Calculated properties

Task: estimate the DFT-r2SCAN result for Al$_{4}$P$_{3}$Bi (I$\bar{4}$2m) (in the Ga$_{4}$P$_{3}$Bi lattice).
Answer: Hill shear modulus 44.50 GPa, Young's modulus (Voigt–Reuss–Hill average) 112.4 GPa, second-order elastic constant C$_{11}$ 119.9 GPa, second-order elastic constant C$_{12}$ 58.65 GPa and second-order elastic constant C$_{13}$ 58.98 GPa

Q: What does MACE-MPA-0+D3(BJ) (machine-learned potential) give for C5H3Cl2HgI2P (C2/c)?
A: The Hill shear modulus is 3.67 GPa, the Young's modulus (Voigt–Reuss–Hill average) is 9.71 GPa and the ν$_{VRH}$ is 0.325.

Task: estimate the SevenNet-l3i5 (machine-learned potential) result for PdNi$_{4}$ (C2/m).
Answer: Hill shear modulus 59.77 GPa, Young's modulus (Voigt–Reuss–Hill average) 162.3 GPa, ν$_{VRH}$ 0.358, polycrystalline P-wave velocity 5.323 km s⁻¹, shear sound speed (polycrystalline) 2.504 km s⁻¹ and Debye temperature derived from elastic moduli 367.6 K

Task: estimate the DFT-r2SCAN result for rock-salt uranium monoantimonide (remark: doubtful).
Answer: Hill shear modulus 30.02 GPa, Young's modulus (Voigt–Reuss–Hill average) 76.36 GPa, second-order elastic constant C$_{11}$ 156.8 GPa, second-order elastic constant C$_{12}$ 5.28 GPa, second-order elastic constant C$_{44}$ 14.29 GPa and ν$_{VRH}$ 0.272

Q: What does MACE-MPA-0 (machine-learned potential) give for zinc aluminate (ZnAl$_{2}$O$_{4}$) (P$\bar{4}$2m)?
A: The Hill shear modulus is 52.78 GPa, the Young's modulus (Voigt–Reuss–Hill average) is 136.7 GPa, the second-order elastic constant C$_{11}$ is 159.3 GPa, the second-order elastic constant C$_{12}$ is 111.0 GPa, the second-order elastic constant C$_{13}$ is 81.36 GPa and the second-order elastic constant C$_{33}$ is 144.2 GPa.
When ZnAl2O4 (Fd-3m) is measured, the Young's modulus is 230 GPa (ceramic). When ZnAl2O4 (gahnite, Fd-3m) is measured, the shear modulus is 95.1 GPa (Voigt-Reuss-Hill average, Brillouin scattering).

Q: What does DFT-r2SCAN give for sodium thiochromite (NaCrS$_{2}$) (P$\bar{3}$m1) (in the NaRhS$_{2}$ lattice)?
A: The Hill shear modulus is 45.17 GPa, the Young's modulus (Voigt–Reuss–Hill average) is 111.4 GPa, the second-order elastic constant C$_{11}$ is 143.7 GPa, the second-order elastic constant C$_{12}$ is 41.19 GPa, the second-order elastic constant C$_{13}$ is 34.30 GPa and the second-order elastic constant C$_{33}$ is 121.8 GPa.

Q: What does PET-OMAD-S (machine-learned potential) give for Mg2AgAlTe4 (I-42m)?
A: The Hill shear modulus is 14.49 GPa, the Young's modulus (Voigt–Reuss–Hill average) is 38.77 GPa, the second-order elastic constant C$_{11}$ is 52.93 GPa, the second-order elastic constant C$_{12}$ is 33.72 GPa, the second-order elastic constant C$_{13}$ is 33.41 GPa and the second-order elastic constant C$_{33}$ is 51.62 GPa.

Q: What does DFT-r2SCAN give for Be$_{4}$FeGe (F$\bar{4}$3m)?
A: The Hill shear modulus is 97.85 GPa, the Young's modulus (Voigt–Reuss–Hill average) is 243.6 GPa, the second-order elastic constant C$_{11}$ is 362.2 GPa, the second-order elastic constant C$_{12}$ is 57.39 GPa, the second-order elastic constant C$_{44}$ is 72.18 GPa and the polycrystalline P-wave velocity is 7.442 km s⁻¹.

Q: What does SevenNet-l3i5+D3(BJ) (machine-learned potential) give for Sc$_{2}$Si$_{4}$O$_{11}$ (P$\bar{1}$)?
A: The Hill shear modulus is 28.88 GPa, the Young's modulus (Voigt–Reuss–Hill average) is 75.02 GPa and the ν$_{VRH}$ is 0.299.

Task: estimate the EAM (force field) result for Ta$_{5}$Mo$_{2}$ (C2/m).
Answer: Hill shear modulus 79.41 GPa, Young's modulus (Voigt–Reuss–Hill average) 211.2 GPa, ν$_{VRH}$ 0.330, polycrystalline P-wave velocity 4.558 km s⁻¹, shear sound speed (polycrystalline) 2.296 km s⁻¹ and Debye temperature derived from elastic moduli 296.6 K

Q: What does PET-OMat-S (machine-learned potential) give for Os$_{4}$Pt$_{5}$ (I4/mmm)?
A: The Hill shear modulus is 130.2 GPa, the Young's modulus (Voigt–Reuss–Hill average) is 338.4 GPa, the second-order elastic constant C$_{11}$ is 441.5 GPa, the second-order elastic constant C$_{12}$ is 177.4 GPa, the second-order elastic constant C$_{13}$ is 217.7 GPa and the second-order elastic constant C$_{33}$ is 431.2 GPa.

Task: estimate the PET-MAD-S 1.6+D3(BJ) (machine-learned potential) result for AgCu$_{2}$PSe$_{4}$ (I$\bar{4}$2m).
Answer: Hill shear modulus 19.44 GPa, Young's modulus (Voigt–Reuss–Hill average) 52.99 GPa, second-order elastic constant C$_{11}$ 87.55 GPa, second-order elastic constant C$_{12}$ 60.74 GPa, second-order elastic constant C$_{13}$ 54.33 GPa and second-order elastic constant C$_{33}$ 72.77 GPa